DFT results

At the HSE06 on r2SCAN geometries level, slip by 1/2[1-10] on (111) in zinc selenide in F-43m (on the shuffle plane, electron density ne = 2×10²⁰ /cm³ (free carriers)) (remark: not checked against measurements) shows a unstable stacking fault energy (also relaxed sideways) of 729 mJ/m².
At the ωB97M-V//ωB97X-D3(BJ) level, the AlO + I⁺ dissociation channel of isolated AlOI⁺ (remark: not checked against measurements) shows a dissociation energy at 0 K of 3.72 eV.